First-principles data

Within r²SCAN on r²SCAN+rVV10 geometries, a C atom (in C2H6Ga; bonded to 3 H and Ga; one of 2 alike) of the adsorbed product of the step Si-H* + GaMe3 → Si-GaMe2* + CH4 on Si0.5Ge0.5(100)-(2×1) with the dangling bond of every dimer atom saturated by one H (coverage 0.82 × 10¹⁴ cm⁻²) (remark: one random arrangement of the alloy; the product may have lower forms) is found to have a ground-state partial charge on C from Bader analysis of -0.41 e, an atoms-in-molecules (AIM) charge on C with the core vacancy present and its charge counted of -1.24 e and an increase in the adsorbate's Bader electron population with the core hole (an overestimate of the charge transfer) of 0.36.

Within r²SCAN on r²SCAN+rVV10 geometries, a surface O atom (bonded to H and 2 Hf; accepting an H bond from O, donating an H bond to O; 0.2 Å below the adsorbate-free surface's top heavy atom) beside reacted hexafluoroacetylacetone (enol) (split into C5HF6O2 (on Hf) and H (on O)) on (001)-oriented monoclinic HfO2 after surface hydroxylation (7.6 × 10¹⁴ OH/cm² in bridging sites) (coverage 0.95 × 10¹⁴ cm⁻²) (remark: other products may be lower) is found to have a ground-state partial charge on O from Bader analysis of -1.37 e and an atoms-in-molecules (AIM) charge on O with the core vacancy present and its charge counted of -0.85 e.

Within r2SCAN meta-GGA, a Si dangling bond (Si₂Ge back-bonds) near the interface of HfO2/SiO2 with Si0.75Ge0.25(001) strained to the Si lattice (0.4 Å into the Si0.75Ge0.25 from interface 1, the upper (001) face of Si0.75Ge0.25 against SiO2, total charge 0, reaction: Si-H + H′2 → Si-H′ + HH′) (remark: one path at one site in one model; the same calculation in HSE06 missed its lab check) is found to have an energy of the reaction's starting structure, taking the isolated uncharged passivated site plus H2 in vacuum as zero of -0.26 eV and a relative energy of the final state (zero = neutral passivated site alone + H2 gas) of 0.09 eV.

the AbBcA BaCcB to AbBcA CbAaC sliding transition in a bilayer of α-In2Se3-type Ga2Te3 with the fourfold sides outward (bottom-up stacking notation, uppercase anions) was studied in DFT-LDA (remark: not checked against measurements; rough, as the gap is nearly or fully closed; a layer's own planes slip at some shifts, so it may keep its form only by symmetry), where its change in the potential step ΔV = V(vacuum above) − V(vacuum below) equals -18.3 mV and its switchable 2D polarization (half the absolute change in out-of-plane dipole moment per unit area) equals 0.081 pC/m.

Vacancy-assisted platinum migration in NbN (P-6m2) (substitutional on the Nb site, paired with V_Nb) was studied in RPBE on r²SCAN geometries (remark: not checked against measurements; activation energies built on it missed their lab check), where its migration energy in the (001) plane equals 2.99 eV, its Em (3D), upper bound equals 3.58 eV and its highest transition-state energy among the impurity hops, referenced to the ground-state impurity–vacancy complex equals 2.69 eV.

the reaction SiH2Cl2* → SiH2Cl* + Cl* on Si-terminated CoSi2(111) precovered with 2.7 Me-amd per nm² (1.49 nm² cell, Me-amd: N,N'-dimethylacetamidinate) was studied in harmonic transition-state theory on optB88-vdW//rev-vdW-DF2 (remark: the same calculation in rev-vdW-DF2 missed its lab check on clean surfaces' barriers; the layer has a lower arrangement that the search missed; the barrier may be too low, as DFT didn't follow the whole path), where its lg(k_fwd/s⁻¹) at 200 °C equals 10.2, its lg(k_fwd/s⁻¹) at 300 °C equals 10.5 and its lg(k_fwd/s⁻¹) at 400 °C equals 10.8.

Within RPBE on r²SCAN geometries, the recoil ejection of N from the surface of GaN(0001), with H on three in four of the top Ga atoms (PKA: N with 4 N–Ga bonds to the surface, depth from topmost atom: 2.31 Å, direction: outward normal, cell: 1.05 nm², temperature: 0 K) (remark: not checked against measurements) is found to have an unrelaxed removal energy of neutral N (all atoms fixed) of 7.63 eV.

Within RPBE ΔSCF on r²SCAN+rVV10 geometries, a surface Co atom (bonded to 9 Co, and to S of the adsorbate; 0.1 Å above the adsorbate-free surface's top heavy atom; one of 3 alike) beside reacted SOCl2 (split into S (on Co), O (on Co) and 2 × Cl (on Co)) on clean Co(0001) (coverage 1.19 × 10¹⁴ cm⁻²) (remark: other products may be lower; about the mean of a spin-split line) is found to have a cobalt 2p3/2 core-electron binding energy shift (ΔCEBE) from the same level in the substrate of -0.12 eV.

Within LAK ΔSCF on r²SCAN geometries, an O atom (of a hydroxyl; neighbours Ga at 1.95 Å (which has 5 O), In at 2.16 Å (5 O); H at 0.975 Å; 0.98 Å from the defect) at interstitial H (charge +1; as a hydroxyl; nearest metals Ga at 2.4 Å, Ga at 2.4 Å, In at 2.8 Å, In at 2.9 Å and Ga at 3.0 Å) in a-In-Ga-O (cation ratio In:Ga = 1:1) (remark: a learned potential made the glass; includes a lasting rearrangement of the glass; without the cell's charged background, about 0.2 eV higher per unit of positive charge) is found to have an O 1s core-level shift (CLS) from the mean O binding energy in the pristine film of 1.31 eV.

Within LDA on r²SCAN+rVV10 geometries, an orthorhombic (Pca2_1) Hf0.5Zr0.5O2(001) ferroelectric capacitor with N-terminated ZrN(111) electrodes at zero bias (tFE = 8 cation layers, ordered cations, B1-ZrN strained to the FE lattice, abrupt monodomain model, P vs. cubic fluorite) (remark: not checked against measurements; the electrode is strained by up to 6.7%; an electrode reconstructed) is found to have an out-of-plane electric field in the film (negative when opposite to the polarization) of 2.7 MV/cm.

Within PBEsol on HSE06 geometries, a selenium substitutional on oxygen (SeO) in monoclinic ZrO2 (P21/c) (charge -1, spin 1/2, on the O site with 3 Zr at a mean 2.09 Å, about C1 symmetry, nucleus: Zr with 7 O at 2.06 to 2.31 Å, 5.59 Å from the atom with the most spin) (remark: hardly checked against measurements for such a metal; the orbital term is left out, and may be large; the isotropic part lacks core polarization) is found to have a ⁹¹Zr dipolar hyperfine term T (A∥ = a_iso + 2T) of 0.42 MHz.

a Si vacancy near the interface of SiO2 on Si0.75Ge0.25(001) strained to Si (3.5 Å into the Si0.75Ge0.25 from interface 1, at a site bonded to 1 Ge + 3 Si) was studied in HSE06 hybrid DFT (remark: one site in one model), where its total spin moment in charge state -1 equals 1 Bohr magnetons, its minimum Si-Ge distance across the vacancy (q = -1) equals 2.62 angstrom and its largest Hirshfeld-projected spin on any one atom, an Si atom, charge state -1 equals 0.22 Bohr magnetons.

An ordered monolayer of the carboxylic acid C7H5F9O2 (R-COOH → RCOO* + H*, R = 1H,1H,2H,2H-perfluorohexyl, H* on a surface anion) on clean α-Al2O3(0001) surface was studied in r²SCAN+rVV10 on rev-vdW-DF2 geometries (remark: not checked against measurements; a small difference, which magnifies errors; at one density or more, includes a rearrangement of the surface; at one density or more, a surface atom has sunk, which raises the work function, and another form may be as low), where its ΔE_rxn per additional molecule for a coverage change from 2.04 to 2.56 nm⁻² (exothermic if negative) equals -2.2 eV.

the reaction CH3OH* → CH2OH* + H* on Rh(111) precovered with 11.9 O per nm² (1.01 nm² cell) was studied in rev-vdW-DF2 (remark: this method missed its lab check on clean surfaces' barriers; the barrier may be too high, as the path starts above the reactants' lowest state), where its barrier height from the adsorbed reactant to the transition state equals 1.07 eV and its change in apparent activation energy relative to the clean surface, both measured from the gas phase equals 0.26 eV.

The reaction Si-O + H2S → Si-SH + H-O of one molecule with one Si-O bond in non-crystalline SiO2 with 1 mol of OH per 6 mol of Si (simulation cell Si36O75H6) (single typical site: bond length 1.59 Å, Si under attack with 4 O neighbors, departing O with 2 Si neighbors and a bond angle of 172°) was studied in PBE0-D3(BJ) on r²SCAN+rVV10 geometries (remark: the same calculation in r2SCAN+rVV10 missed its lab check on reaction energies; the glass is a bond-switching model; the attacked bond doesn't fully break), where its ΔrE relative to the infinitely separated molecule and glass, negative if exoergic equals 1.60 eV.

the elementary step CHC* + * → C2* + H* on NiAl(100) with Al termination was studied in harmonic transition-state theory on r²SCAN+rVV10//rev-vdW-DF2 (remark: the same calculation in rev-vdW-DF2 missed its lab check on barriers), where its lg(k_fwd/s⁻¹) at 200 °C equals 1.7, its lg(k_fwd/s⁻¹) at 300 °C equals 3.8, its lg(k_fwd/s⁻¹) at 400 °C equals 5.2 and its log10 of the reverse rate constant in s⁻¹ at 300 °C, per site at unit coverages equals 5.0.

Within DD-r²SCAN + one-dimensional multiphonon theory with HSE06 coupling, a tungsten–tin defect pair (WIn–SnIn) in InGaZnO4 (P2/m) (cation-ordered, two In sites, one 6-fold O-coordinated at a mean 2.19 Å, the other 6-fold O-coordinated at a mean 2.19 Å, total moment 1 μB (charge +3) and 2 μB (charge +2), metastable at charge +3) (remark: the pair isn't bound at some charges; from an extrapolated curve; such values missed their lab check badly, and real capture can be far faster) is found to have an electron capture cross-section σn at 300 K via direct multiphonon emission, defect charge q = +3 before capture of 2.4e-14 cm².

perovskite BaTiO3 with 1 substitutional Al_Ti and 1 interstitial H in 8 formula units (lowest-energy configuration found, zero stress, space group P1, pseudocubic axes with a ≤ b ≤ c) was studied in DFT-LDA (remark: the same calculation in r2SCAN+rVV10 missed its lab check; the cell is polar, so this may be a frozen ferroelectric's response), where its frequency of the soft mode polarized along a equals 97 cm⁻¹, its soft-mode frequency along the b axis equals 131 cm⁻¹, its c-axis soft-mode frequency equals 160 cm⁻¹, its soft-mode fraction of the ionic dielectric constant along a equals 0.50, its soft-mode dielectric strength normalised to the sum over all polar phonons (E ∥ b) equals 0.32 and its fractional soft-mode contribution to ε_ion along c equals 0.12.

Within r2SCAN meta-GGA, an O atom (bonded to 3 Ga; 3.36 Å from the defect) at an O vacancy (charge +2; the missing O was bonded to 2 Ga; nearest metals Ga at 1.6 Å, Ga at 2.7 Å, Zn at 2.8 Å, Ga at 3.1 Å and In at 3.5 Å) in amorphous indium gallium zinc oxide with an atomic ratio of In:Ga:Zn = 1:3:2 (remark: not checked against measurements; a learned potential made the glass; includes a lasting rearrangement of the glass; without the cell's charged background, about 0.2 eV higher per unit of positive charge; with the core hole its sign may differ) is found to have an initial-state O 1s core-level binding energy shift relative to the O average in the defect-free film of 0.49 eV and an O 1s binding energy shift without final-state effects, relative to the same atom in the absence of the defect of 0.03 eV.

The reaction B-C + CH3OH → B-OCH3 + H-C of one molecule with one B-C bond in SiBCN glass (H atomic fraction 8%, model stoichiometry Si28B24N54C8H10) (at one 1.65 Å bond picked for a low transition state, with the attacked B bonded to 2 N and 1 C, and the leaving C to 3 B and 1 Si at angles of 103°, 113° and 117° to the bond, at the transition state) was studied in r²SCAN+rVV10 (remark: the glass is a bond-switching model), where its ν_imag (rest of the glass frozen) equals 1008 cm⁻¹, its leaving-group distance d(B–C_lg) at the attacked B equals 2.42 angstrom, its B–O distance (attacked atom to the molecule's O) equals 1.50 angstrom, its O(molecule)–H(transferred) distance equals 1.10 angstrom and its distance d(C–H) between the leaving and transferred atoms equals 1.61 angstrom.

Within r2SCAN meta-GGA, an In atom (neighbours O at 2.07, 2.09, 2.14, 2.15 and 2.46 Å; nearest metal In at 3.27 Å; 4.1 Å from the defect) at an O vacancy with one H 3.0 Å away (charge 0; as H on metal; the missing O was bonded to 2 Ga and 1 Zn; the metals nearest to the vacant site are Zn at 2.1 Å, In at 2.1 Å, In at 2.5 Å, Ga at 3.2 Å and Ga at 3.6 Å) in amorphous indium gallium zinc oxide with an atomic ratio of In:Ga:Zn = 2:3:1 (remark: a learned potential made the glass; this form is never the stable one in HSE06) is found to have a local s spin magnetization inside the PAW sphere of 0.003 electrons, a l = 1 projected spin population in the atom's PAW augmentation sphere of 0.000 electrons and a d spin density integrated over the atom's PAW sphere of 0.000 electrons.

Within rev-vdW-DF2, H adsorbed at the Ni termination of δ-Ni2Si(100) (b < a < c axis convention) in the presence of 5.7 pre-adsorbed CO per nm² (surface cell area 1.05 nm²) (remark: this method missed its lab check on clean surfaces) is found to have a H2(g)-referenced formation energy of -0.16 eV and a change in adsorption energy relative to the clean surface (positive = weaker binding) of 0.11 eV.

Within DFT-LDA, Ti-doped tetragonal Hf0.5Zr0.5O2 (P42/nmc) with 12.5% of the cation sites substituted (Hf14Zr14Ti4O64 SQS supercell, one configuration, matched to the polar phase's (001) plane at -2% biaxial strain, own lowest-energy orientation) (remark: the same calculation in r2SCAN+rVV10 missed its lab check; the tetragonal cell is distorted, and is tetragonal only on average) is found to have a one third of the trace of the static dielectric tensor at fixed strain of 33.5, a static εzz at fixed strain (z along both the film normal and the fourfold axis) of 20.8, a smallest principal static relative permittivity, strain-clamped of 20.6, an intermediate principal static dielectric constant at constant strain of 33.2 and a largest principal static dielectric constant at fixed strain of 46.7.

Within DD-PBE0 on HSE06 geometries, Ge on Al's site next to Mg on Al's site in wurtzite AlN (P63mc) (charge +1, spin 1/2, about Cs symmetry, nucleus: Al with 4 N at 1.89 Å, 2.86 Å from the atom with the most spin) is found to have a ²⁷Al CQ of 1.05 MHz and a net spin within the atom's Voronoi cell of -0.005 electrons.

the pre-reaction complex of the gas-phase ligand exchange ReF6 + AlI3 → ReF5I + AlFI2 (2S+1 = 2) was studied in ωB97M-V//ωB97X-D3(BJ) (remark: not checked against measurements; strong spin-orbit coupling is left out), where its ΔH_298 with respect to the isolated reactants equals -36.3 kJ/mol.

One Ne atom in amorphous phase of Y2Si2O7 (site of lowest insertion energy in one supercell, nearest atom of the unperturbed glass 2.5 Å from its center, tightest contact Ne–O 2.56 Å, thermal motion neglected) was studied in r²SCAN+rVV10 (remark: a learned potential made the glass), where its Bader atomic charge Q(Ne) equals -0.03 e, its displacement of the most displaced atom of the amorphous host equals 0.06 angstrom and its deformation energy of the glass equals 0.02 eV.

Within transition-state theory on r²SCAN+rVV10, one NH3 molecule in amorphous phase of GeS2 (at one cell's bottleneck, in a ring of 9 Ge and 9 S atoms, centred 2.21 Å from the nearest atom of the undisturbed glass, closest contact N to Ge 2.17 Å) (remark: not checked against measurements; a learned potential made the glass; a lower path may be missing; the top is approximate, as no saddle converged; uncertain by an order of magnitude or more; a real film may be far more permeable) is found to have a common logarithm of that cell's permeation coefficient in mol/(m s Pa) for a dilute gas at 200 °C of -14.6 and a common logarithm of that cell's permeation coefficient in mol/(m s Pa) for a dilute gas at 400 °C of -14.8.

A surface Ti atom (bonded to 5 N, and to F of the adsorbate; level with the adsorbate-free surface's top heavy atom; one of 4 alike) beside the adsorbed product of the step WF6 → WF5* + F* on clean TiN(100) surface (coverage 0.86 × 10¹⁴ cm⁻²) was studied in RPBE ΔSCF on r²SCAN+rVV10 geometries (remark: its lab check passed, but had no case like this; the program warned about the relaxation's electronic state; its calibration, in a metal, may not carry over; the product may have lower forms), where its binding energy of the Ti 2p3/2 photoemission line (zero at the Fermi level, calibrated using one measured line) equals 454.81 eV.

the reaction Ni(PF3)3* → Ni(PF3)2* + PF3* on Ni/Si-terminated NiSi(010) (axes b < a < c) was studied in harmonic transition-state theory on rev-vdW-DF2 (remark: this method missed its lab check on barriers), where its log10 of the reverse rate constant in s⁻¹ at 300 °C, per site at unit coverages equals 6.0.

An yttrium–fluorine defect pair (YGe–FO) in α-quartz GeO2 (charge -1, spin 1/2, about C1 symmetry, nucleus: Y with 3 O at 2.06 to 2.09 Å and 1 F at 2.16 Å, part of the defect, 3.11 Å from the atom with the most spin) was studied in PBEsol on HSE06 geometries (remark: this charge is never the stable one), where its net spin within the atom's Voronoi cell equals 0.040 electrons.

the post-reactive complex in the gas-phase abstraction reaction of CoH(PF3)4 with OH to give Co(PF3)4 and H2O (2S+1 = 2) was studied in PBE0-D3(BJ)//ωB97X-D3(BJ) (remark: not checked against measurements), where its ΔH_298 with respect to the isolated reactants equals -229.9 kJ/mol.

A vacancy–phosphorus defect pair (VSi–PSi) in 3C-SiC (F-43m) (most stable configuration of each charge state) was studied in r2SCAN meta-GGA (remark: the spin is unsure; not checked against measurements), where its minimum principal component of the elastic dipole tensor for q = 0 (positive = expansive) equals -1.4 eV, its middle principal value of the elastic dipole tensor Pij at q = 0 (positive = expands the crystal) equals -0.7 eV and its largest eigenvalue of the defect force-dipole tensor at charge 0 (positive when the defect expands the lattice) equals 1.3 eV.